Computed values

DFT-HSE06 run on Bi₃TeSe₃(010) surface in P2₁/m, 4.0 Å film finished: work function Φ = 4.56 eV
r2SCAN+rVV10 run on Mo₂WSe₂Te₄ in P6̄m2, P_Te defect (site 2 of 2), 1 in 16 (remark: doubtful: the moment doesn't fit the electron count, so bands are partly filled on this k-mesh) finished: total spin magnetic moment of the cell = 0.625 μ_B, highest spin moment of any atom = 0.113 μ_B
DFT-PBEsol run on dimolybdenum nitride (Mo₂N) in Pmmn, (100) surface plane, 7.2 Å film finished: work function Φ = 4.12 eV [experimental value: Mo2N (phase not stated): work function = 5.33 eV]
HSEsol run on MnNaRb₂O₄(010) surface in P2₁/m, 8.9 Å film finished: net spin moment = 0.25 μB/atom
r2SCAN+SOC run on BiIn₂Mg in P4/mmm, Tl_In defect, 1 in 16 (remark: doubtful) finished: substitution energy E_sub = -0.02 eV
SevenNet-l3i5 (machine-learned potential) run on Al₄CuAg in P3m1 finished: volume per atom = 15.7 Å³ per atom
DFT-PBEsol run on BaRb₂O₂ in C2/m, La_Ba defect, 1 in 7 finished: cell parameter a = 6.802 angstrom, b-axis lattice constant = 3.926 angstrom, lattice parameter c = 11.61 angstrom, average distance from the dopant site to its 6 nearest neighbors = 2.487 angstrom, per-atom volume change ΔV/V0 = 10.23 %
r2SCAN+SOC run on Al₃IrRu₂Sc₃(101̄0) surface in P6̄2m, 5.9 Å film finished: work function Φ = 3.73 eV
vdW-DF2 run on BiSbAs₂ in R3m, Sn_Sb defect, 1 in 7 finished: substitution energy E_sub = -0.11 eV
DFT-r2SCAN run on SnAlTi₂ in P4/mmm, neutral Al_Sn defect, 32-atom cell finished: mean radial shift ⟨Δr⟩ of the defect's first neighbours (negative if inward) = -0.054 angstrom, largest displacement magnitude among host-lattice atoms = 0.066 angstrom
DFT-r2SCAN run on In₄Rh₂IrSr in C2/m finished: electronic DOS in a window of about ±0.4 eV centered on the Fermi energy = 0.488 states/eV per atom
DFT-r2SCAN run on ZnSr₂Ba in P4mm, neutral v_Zn defect, 32-atom cell finished: electronic DOS in a window of about ±0.4 eV centered on the Fermi energy = 1.045 states/eV per atom